DFT results

crystal  space group  system  functional  result
Zn2Nb2Se5  #164  treated as non-magnetic  r2SCAN+rVV10  formation energy -0.73 eV atom⁻¹
Pa2Se3  #62  (101) face  r2SCAN  vacuum work function 4.00 eV
Cr5Si3  #193  (11-20) face  PBEsol  vacuum work function 4.92 eV
LiAg2VO4  Cc  -  r2SCAN  mean atomic volume 13.5 Å^3/atom
LiTiO2  #141  -  r2SCAN  bulk elastic modulus 174 GPa
Na5BO4  #23  (101) face  r2SCAN  surface energy γ 0.57 J m-2
Mn3FeB16  #10  -  r2SCAN  magnetic moment 0.01 μB per atom
LaCuZrN2  #11  -  r2SCAN  formation energy -1.36 eV atom⁻¹
YBC  #63  -  r2SCAN  crystal density 4.76 g cm⁻³; signed distance to the hull of all other phases (positive above) 55 meV per atom; cohesive energy per atom 6.53 eV atom⁻¹; density of states at the Fermi level 0.19 per eV per atom
Na2MgMoO4  #31  -  r2SCAN+U  elastic shear modulus 41 GPa; E 105 GPa
Bi2Mn4O9  #15  -  HSE06  calculated direct band gap 2.05 eV; crystal density 7.09 g cm⁻³; signed distance to the hull of all other phases (positive above) 49 meV per atom
Y2MnNi2Si5  #72  -  r2SCAN  spin-spiral energy gain over the lowest collinear state 0.0 meV per magnetic atom; spin rotation per unit length along the spiral propagation direction 0 ° per nm; deviation from collinearity of the nearest mutually rotated spins in the spin spiral 0.00 degrees
Ba6Bi2O11  P1  -  HSE06  calculated direct band gap 3.22 eV
InVO4  I41/amd  (100) surface  r2SCAN  valence band maximum below the vacuum level 8.05 eV
GaMoO2  #2  -  r2SCAN  magnetic moment 0.00 μB per atom
WRe3C2  #187  -  r2SCAN  crystal density 18.12 g cm⁻³; signed distance to the hull of all other phases (positive above) 14 meV per atom; cohesive energy per atom 7.72 eV atom⁻¹; density of states at the Fermi level 0.23 per eV per atom
TiMnCo4Ge2  I41/amd  (101) surface  r2SCAN  surface energy γ 2.39 J m-2
In2Sb2Te3  #166  (10-17) face  r2SCAN+rVV10  surface energy γ 0.48 J m-2
YMnNi2Ge2  #164  -  r2SCAN  crystal density 7.17 g cm⁻³; signed distance to the hull of all other phases (positive above) -41 meV per atom; cohesive energy per atom 4.73 eV atom⁻¹; density of states at the Fermi level 0.38 per eV per atom
SiB2CS2  #156  -  the RPA on formation and cohesion (on r2SCAN's orbitals)  E_coh (RPA) 5.16 eV atom⁻¹; ΔEf^RPA -0.46 eV atom⁻¹
YC  #33  -  r2SCAN+rVV10  crystal density 4.97 g cm⁻³; signed distance to the hull of all other phases (positive above) 84 meV per atom; cohesive energy per atom 6.42 eV atom⁻¹; density of states at the Fermi level 0.33 per eV per atom
Al7Te10  R32  -  diffusion Monte Carlo on cohesion (with LDA's fixed nodes, against r2SCAN+rVV10)  DMC correction to the cohesive energy -0.08 eV atom⁻¹
ScHfNSe2  #166  treated as non-magnetic  r2SCAN+rVV10  formation energy -1.89 eV atom⁻¹
CaMn2GeN4  #121  -  r2SCAN  crystal density 5.01 g cm⁻³; signed distance to the hull of all other phases (positive above) 72 meV per atom; cohesive energy per atom 4.57 eV atom⁻¹